Computed values

* GaZnLa$_3$Se$_7$ (P6$_3$, No. 173): r2SCAN+rVV10 shifted to the HSE06 gap theoretical E$_{onset}$ − E$_g$ 0.55 eV, direct absorption onset at α = 10 μm⁻¹ 3.38 eV, α$_{direct}$ at λ = 589 nm 0.00 per μm, ideal solar cell efficiency for a 0.5 μm thick absorber with direct absorption only 4.3 %